Calculated properties

Calculations on an O atom (bonded to 4 In; 3.08 Å from the defect) at an O vacancy (charge 0; the missing O was bonded to 1 In and 2 Ga; nearest metals Ga at 1.6 Å, In at 1.7 Å, Ga at 2.4 Å, Zn at 2.6 Å and In at 3.4 Å) in amorphous mixed oxide of indium, gallium and zinc in the atomic proportions 3:1:1 with LAK on r²SCAN geometries (remark: such values missed their lab check; a learned potential made the glass) yield a ¹⁷O QCC (C_Q) of 1.88 MHz. With r2SCAN meta-GGA, we obtain for an O atom (bonded to 1 In and 3 Zn; 3.32 Å from the defect) at an O vacancy holding one H (charge -1; as H on metal; the missing O was bonded to 1 In, 1 Ga and 2 Zn; nearest metals Zn at 1.8 Å, In at 2.0 Å, Ga at 2.2 Å, Zn at 2.3 Å and In at 3.4 Å) in amorphous InGaZnO4 (cooled at 270 K/ps) (remark: such values missed their lab check; a learned potential made the glass; it may ionize in a larger cell; metals trap two of the electrons, and in HSE06 such forms are almost never as stable as charge +1; includes a lasting rearrangement of the glass) a ¹⁷O QCC (C_Q) of 2.66 MHz and an asymmetry parameter η of the electric field gradient tensor of 0.26. Calculations on a H interstitial (Hᵢ) in θ-tantalum mononitride (in the lowest form on its migration path) with RPBE (remark: a doubtful electronic state; not checked against measurements) yield a lowest eigenvalue of the elastic dipole tensor (positive for lattice expansion) of 1.2 eV, a P2, elastic dipole tensor eigenvalue with P1 ≤ P2 ≤ P3 (positive for expansion) of 6.8 eV and a highest principal component of the elastic dipole tensor, P_max (positive for expansion of the host) of 6.8 eV. With RPBE//rev-vdW-DF2, we obtain for C-H bond scission in adsorbed CH to give C* + H* on Hf/N-terminated HfN(100) (remark: the program warned about an electronic state) a barrier height from the adsorbed reactant to the transition state of 1.25 eV. With r²SCAN+rVV10//rev-vdW-DF2, we obtain for the carbon-depositing step CHCC* → CHC* + C* on the (111) face of molybdenum (remark: the same calculation in rev-vdW-DF2 missed its lab check) a barrier height from the adsorbed reactant to the transition state of 1.21 eV. Calculations on an isolated pair of neutral Te and Tl atoms (lowest electronic state found, relative to the separate atoms) with scalar-relativistic CCSD(T) (remark: not checked against measurements; lacks spin-orbit coupling, which matters here) yield an energy relative to the separated atoms at R = 2 Å of 2.902 eV, an energy relative to the separated atoms at R = 2.2 Å of -0.425 eV and an energy relative to the separated atoms at R = 2.4 Å of -1.778 eV. Calculations on the (100) surface of CoSi (P213) (outer planes as cut: Si/Co/Co/Si at depths of 0.0/0.1/1.3/1.4 Å) with rev-vdW-DF2 (remark: not checked against measurements) yield a specific surface energy of 2.8 J m⁻². With r²SCAN+rVV10, we obtain for HfO₂:Ti (Pca2₁, Ti on 6.25% of cation sites) ((111) film at -3% biaxial strain, one quasi-random Hf30Ti2O64 cell, single domain, axis 1 the long one and 3 along the polarization as counted from fluorite) (remark: not checked against measurements) a C11 of 478 GPa, a C22 of 437 GPa, a C33 of 402 GPa, a C23 of 146 GPa, a C13 of 150 GPa and a C12 of 202 GPa. With DFT (PBEsol), we obtain for Co at the Σ5 (310)[001] symmetric tilt grain boundary in fcc Rh (one solute atom per 0.91 nm²) (remark: only its sign in r2SCAN was checked against measurements) a ΔW_sep per solute atom (Rice-Wang), as-cleaved solute site, negative for embrittlement of 0.26 eV. Calculations on an O atom (bonded to 1 In and 3 Ga; to 1 In and 2 Ga without the defect; 3.02 Å from the defect) at an O vacancy (charge 0; the missing O was bonded to 3 Ga; nearest metals Ga at 1.5 Å, Ga at 1.8 Å, Ga at 2.1 Å, Ga at 3.2 Å and Ga at 3.5 Å) in indium gallium oxide (amorphous, 1 In per 5 Ga) with HSE06 on r²SCAN geometries (remark: such values missed their lab check; a learned potential made the glass) yield a ¹⁷O QCC (C_Q) of -4.11 MHz. With r²SCAN + T-matrix and Boltzmann transport, we obtain for a Fe interstitial (Feᵢ) in cubic indium sesquioxide (charge +3, 5 unpaired electrons, no free-carrier scattering, 1e20 defects/cm³) (remark: this method missed its lab check on dopants that give free carriers; the defect's scattering is probably a little low; leaves out scattering by the defect's spin or reorientation) a lattice thermal conductivity at 300 K with defect scattering from force-constant changes only (defect mass neglected) of 6.77 W/m·K. With r2SCAN meta-GGA, we obtain for the 3-layer microtwin on (111) in silicon carbide (F4̄3m) (both faces together, repeated every 53 Å) (remark: not checked against measurements; a shift away from the gap comes only from the repetition; not converged with the faults' spacing) a theoretical band gap reduction of 0.014 eV, a ΔEv relative to the perfect crystal of 0.052 eV and a conduction band offset relative to the perfect crystal (positive upward) of 0.038 eV. With r²SCAN+rVV10, we obtain for monoclinic P21/c ZrO₂ co-doped with Sr (3.12%) and W (3.12%) on the cation sublattice (stress-free, one quasi-random Zr30SrWO64 cell) a mean Born dynamical charge of Sr of 2.62 e, a mean Born dynamical charge of Zr of 5.32 e, a mean Born dynamical charge of W of 6.83 e and a mean Born dynamical charge of O of -2.64 e. With DFT (PBEsol), we obtain for P substituting for Al at the coincidence interface of RhAl(110) with O-terminated α-quartz SiO2(0001) (one solute atom per 1.25 nm², matched at 10:6 surface cells, rotated by 0°, SiO2 strained by 0.9% and -1.1%) (remark: the same calculation in r2SCAN missed its lab check; an idealized interface, with no sites tried inside the SiO2; the partner has distorted; the conductor would break within itself first; the fracture surfaces are metastable; the bare oxygen-rich face may have a lower form) an effect of solute on work of separation, per solute atom, Rice-Wang (positive = cohesion-enhancing, negative = embrittling), RhAl-side fracture surface carrying the solute of -1.65 eV. Calculations on a surface Si atom (bonded to 2 Si and 4 Ti, and to S of the adsorbate; 0.1 Å above the adsorbate-free surface's top heavy atom) beside reacted H2S (split into SH (on Si and Ti) and H (on Si and Ti)) on pristine C54 TiSi₂(001) (coverage 0.64 per nm²) with r²SCAN on r²SCAN+rVV10 geometries (remark: the thin slab distorts; the surface is metastable, as it has a lower form; other products may be lower) yield a Bader atomic charge q(Si) in the electronic ground state of -0.08 e and a Si Bader charge (core-hole state, incl. hole charge) of -0.70 e. Calculations on the C–F complex (C_Si–Fᵢ) in diamond cubic silicon (Fd3̄m) (charge 0, spin 1/2, about Cs symmetry, nucleus: Si with 1 F at 1.83 Å, 1 C at 1.95 Å and 2 Si at 2.38 to 2.39 Å, with the most spin) with PBEsol on HSE06 geometries (remark: this charge is never the stable one; probably depends on the cell's size; the isotropic part lacks core polarization) yield a ²⁹Si a_iso of -106 MHz and a b(²⁹Si) (A∥ = a + 2b) of -12.1 MHz. With harmonic transition-state theory on optB88-vdW//rev-vdW-DF2, we obtain for the reaction SiIN(C(CH3)(NCH3))(CH3)* → SiN(C(CH3)(NCH3))(CH3)* + I* on Sc/Si-terminated ScSi(010) (axes c < a < b) (remark: the same calculation in rev-vdW-DF2 missed its lab check on barriers; the program warned about an electronic state; the barrier may be far too high, as the path may not begin at the reactant's lowest pose) a lg(k_fwd/s⁻¹) at 200 °C of 0.6, a lg(k_fwd/s⁻¹) at 300 °C of 2.7, a lg(k_fwd/s⁻¹) at 400 °C of 4.1 and a lg(k_rev/s⁻¹) at 300 °C, site-normalised, unit coverages of -8.9. Calculations on Ge–O bond breaking by H₃PO₄(aq) in the oxide of SiGe modeled as a GeF₃-OSiH₃ cluster (3 further explicit waters, etchant at 1 mol/L, associative path) with B3LYP-D4/C-PCM (remark: this method missed its lab check) yield a rise in G at 25 °C evaluated between the same two points as the ωB97M-V barrier of 46.2 kJ mol⁻¹. With rev-vdW-DF2, we obtain for HCN_ads on ruthenium (101̄1) (remark: this method missed its lab check) an E_ads (negative if bound) of -2.44 eV and a formation energy relative to CH₄(g), NH₃(g) and H₂(g) of 0.77 eV. Calculations on NaNbO₃ with the ilmenite structure (stress-free, space group R-3) with HSE06 on r²SCAN+rVV10 geometries (remark: not checked against measurements; the ilmenite-type cell's phonons weren't tested) yield a theoretical band gap Eg of 5.7 eV. Calculations on the ruthenium–platinum neutral-atom pair in isolation (lowest electronic state found, relative to the separate atoms) with scalar-relativistic PBE0 (remark: not checked against measurements; lacks spin-orbit coupling, which matters here) yield an energy relative to the separated atoms at R = 1.1 Å of 150.8 eV, an energy relative to the separated atoms at R = 1.2 Å of 91.85 eV, an energy relative to the separated atoms at R = 1.3 Å of 55.92 eV, an energy relative to the separated atoms at R = 1.4 Å of 33.72 eV, an energy relative to the separated atoms at R = 1.5 Å of 19.68 eV and an energy relative to the separated atoms at R = 1.6 Å of 10.95 eV. With HSE06 ΔSCF on r²SCAN geometries, we obtain for an In atom (with a share of the trapped electrons; neighbours O at 2.16, 2.22 and 2.26 Å; H at 2.28 Å; nearest metal In at 2.80 Å; 1.71 Å from the defect) at an O vacancy holding one H (charge -1; as H on metal; the missing O was bonded to 2 In and 1 Zn; nearest metals In at 1.7 Å, In at 2.1 Å, Zn at 2.1 Å, In at 3.4 Å and In at 3.5 Å) in amorphous mixed oxide of indium, gallium and zinc in the atomic proportions 4:2:3 (remark: not checked against measurements; a learned potential made the glass; metals trap two of the electrons, and in HSE06 such forms are almost never as stable as charge +1; without the cell's charged background, about 0.2 eV higher per unit of positive charge) a ΔEB(In 3d) with respect to the pristine-film In average of 0.19 eV. Calculations on a Fe interstitial (Feᵢ) in carbon (Fd3̄m) (neutral, 2 unpaired electrons) with DFT (PBEsol) (remark: from a small supercell, whose images affect the defect strongly) yield a dNN(Fe–C) of 1.72 Å, a bond-stretching force constant k between Fe and its nearest C neighbor of 29.2 eV/Å², a distance from Fe to each of its 2nd to 3rd closest C neighbors of 1.77 Å, a radial force constant kr between Fe and each of the 2nd to 3rd closest neighbouring C atoms of 23.8 eV/Å², a Fe–C distance (4th nearest C atom) of 1.81 Å and a k_stretch(Fe–C) for the 4th nearest C of 19.3 eV/Å². With r²SCAN+rVV10, we obtain for a 3-atom Cu cluster on TiN(111) capped by 1 ML F occupying the N sites of the following layer (lowest heaped or upright form) (remark: an idealized termination) a minimum Cu–Cu distance within the cluster of 2.26 Å, a shortest adsorbate–F(surface) distance of 2.00 Å, a Q_Bader of the cluster of 0.79 e, a ms of the cluster (Hirshfeld, net) of 0.0 μB and a metal–support adhesion energy of the whole cluster, with the free cluster held in its adsorbed shape (positive if bound) of 1.06 eV. Calculations on a substitutional Cu impurity at the Hf site (CuHf) in HZO (Pc) (an ordered alloy, in its lowest form at each charge) with r2SCAN meta-GGA (remark: not checked against measurements) yield a (-1/-2) level relative to the valence band maximum of 1.25 eV, a shift per unit pressure of the (-1/-2) defect level measured from the valence band edge, ET − EV of 13 meV/GPa and a pressure coefficient of EC − ε(-1/-2) of 0 meV/GPa. With a mean-field microkinetic model on r²SCAN+rVV10//rev-vdW-DF2 (worse than guessing on published processes), we obtain for NiAl atomic layer deposition (thermal, dose order Ni(iPr-dad)2, Al(CH₃)₂Cl, H₂, starting surface Al/Ni-terminated NiAl(110)) (doses: 10 Pa for 2 s then 100 Pa for 10 s then 100 Pa for 10 s, with 5 s purges, iPr-dad: 1,4-diisopropyl-1,4-diazabutadiene) (remark: this model missed its lab check; the model has no sink for the precursor's carbon, so any that stays limits growth; the cycles deposit an excess of the co-reactant's metal, with solid AlN favoured; the co-reactant alone keeps depositing its own metal) a net Al GPC at 300 °C of 1.0 atoms/nm² and a net Ni GPC at 300 °C of 0.0079 atoms/nm². With r2SCAN meta-GGA, we obtain for a substitutional Ag impurity at the Ga site (AgGa) in monoclinic gallia (in its lowest form at each charge) (remark: not checked against measurements) a relaxation volume of the defect with charge 0 of 7.3 Å³. Calculations on a free-standing (100)-cut slab of Pbca TiO₂ (brookite) containing 6 layers of metal atoms (indexed on a 9.2 × 5.4 × 5.1 Å cell, with 1 NH3 taken up on each face per 28 Å² cell) with PBEsol on r²SCAN+rVV10 geometries (remark: not checked against measurements; these methods wrongly put other TiO2 phases below rutile) yield a total energy minus the energies of bulk rutile (P42/mnm) and isolated NH₃ at 0 K of 25.3 meV per cation and an E_bulk(parent crystal) − E_bulk(rutile, P42/mnm) of -41.9 meV per cation. With r2SCAN meta-GGA, we obtain for an O atom (bonded to 3 In and 1 Zn; 1.91 Å from the defect) at interstitial H (charge -1; as a hydroxyl; nearest metals In at 2.3 Å, In at 2.4 Å, In at 2.4 Å, In at 2.8 Å and In at 2.9 Å) in amorphous mixed oxide of indium, gallium and zinc in the atomic proportions 3:1:2 (remark: such values missed their lab check; a learned potential made the glass; it may ionize in a larger cell; metals trap two of the electrons, and in HSE06 such forms are almost never as stable as charge +1) a ¹⁷O QCC (C_Q) of 2.99 MHz and an asymmetry parameter η of the electric field gradient tensor of 0.71. Calculations on the reaction O-[C3H9Si]* + HfCl4 → O-HfCl3* + [C3H9Si]Cl at a full inhibitor layer of (dimethylamino)trimethylsilane (bound by SiMe3(NMe2) + H* → SiC3H9* + C2H7N; 2.7 per nm²) on non-crystalline Al₂O₃ with 7.2 surface OH groups per square nanometer (1.11 nm² cell, gas at 10 Pa) with transition-state theory on ωB97M-V//r²SCAN+rVV10 (remark: not checked against measurements; one patch of a glass that a learned potential made; the slab has a lower form; with estimated vibrations) yield a log10 of the surface reaction rate constant relative to the adsorbed state, k in s⁻¹, T = 250 °C of 0.0. With HSE06 on r²SCAN geometries, we obtain for an O atom (bonded to 3 Ga; to 1 In and 2 Ga without the defect; 2.08 Å from the defect) at an O vacancy (charge +2; the missing O was bonded to 4 Ga; nearest metals Ga at 2.1 Å, Ga at 2.1 Å, Ga at 2.1 Å, Ga at 2.2 Å and Ga at 3.3 Å) in indium gallium oxide (amorphous, 1 In per 2 Ga) (remark: such values missed their lab check; a learned potential made the glass) a ¹⁷O QCC (C_Q) of 4.50 MHz. With r²SCAN+rVV10, we obtain for a polar Pca2_1 HfO₂(001) slab between two CoAl(110) electrodes held at the same potential (8 cation planes thick, CsCl-type CoAl strained to fit the film, abrupt single-domain model, polarization counted from cubic fluorite) (remark: not checked against measurements; the electrode is strained by up to 7.3%) a ratio of the out-of-plane polarization in the middle of the film to that of the bulk of 118 %.